Calculated properties

| Crystal | System | Method | Remark | Result |
|---|---|---|---|---|
| Mo((CH3)3CN)(N(CH3)2)2 adsorbed on Mo(110) | - | rev-vdW-DF2 | this method missed its lab check | ΔE_f [Mo(s), CH4(g), NH3(g), H2(g) reference] 3.47 eV |
| H/Si(110) | reaction PH3(g) + H* → PH2* + H2(g) (exchange with a surface group; the two bonds swap partners) at a surface Si atom, periodic surface cell, 1.25 nm² | r2SCAN+rVV10 | - | length of the newly formed P-Si bond in the product 2.28 angstrom |
| amorphous Al2O3 at zero adsorbate coverage | reaction AlCl3* + PMe3(g) → AlCl3(PMe3)* at a top Al atom (originally bonded to 3 O), 1.11 nm^2 surface supercell | HSE06-D3(BJ)//r2SCAN+rVV10 | not checked against measurements; a state may be metastable; one patch of a glass that a learned potential made | energy of reaction for ligand uptake -1.13 eV |
| the aqueous reaction CH3COOH + Si(OH)3(NH2) → Si(OH)3(OC(O)(CH3)) + NH3 | undissociated molecules at 1 mol/L in pure water, no explicit solvent | PBE0-D3(BJ)/SMD//B3LYP-D4 | checked against only a few measurements | ΔG at 25 °C -17.3 kJ/mol |